compound; space group; functional; remark; Sr2Ir–Sr2Ru mixing energy (Fm-3m endmembers as reference) [meV per atom]
Sr8RuIr3; Pm-3m; OFR2; doubtful: the cell and its end members may not have kept one structure; -0.778